Calculated properties

Compound  Space group  Method  Result
MgCd2Zn3Se6  P3m1  r2SCAN+D3(BJ)-ATM  mean clamped-ion dielectric constant 6.081; isotropically averaged refractive index n(λ → ∞) 2.466
ScGa3Al2N6  P-4m2, no. 115  PET-OMAD-S (machine-learned potential)  lowest ω_opt(Γ) (< 0 if imaginary) 93.51 cm⁻¹; orientation-averaged phonon thermal conductivity at room temperature 67.67 W/m·K; κ_lat ⊥ c at room temperature 84.28 W/m·K; c-axis phonon thermal conductivity κph at room temperature 34.44 W/m·K; directionally averaged lattice thermal conductivity at room temperature without isotope scattering 71.28 W/m·K